Simulation summary

ordered Mg₀.₅Zn₀.₅O in P3m1, #156 by the RPA on the rivals' mixture (on r2SCAN's orbitals) -> ΔE_RPA relative to the competing phase mixture 58 meV/atom
Y₃BiSe₂ in P3̄m1, #164 by the RPA on the rivals' mixture (on r2SCAN's orbitals) -> ΔE_RPA relative to the competing phase mixture 12 meV/atom